DFT results

formula  space group  theory  incompressibility [GPa]
cubic Mg23La6Si  Fm-3m  r2SCAN  40
pyrochlore Lu2Ti2O7  Fd-3m  r2SCAN  211
BaCu3Si  P4/nmm  r2SCAN  67
GaAlSeS  P3m1  r²SCAN+rVV10  33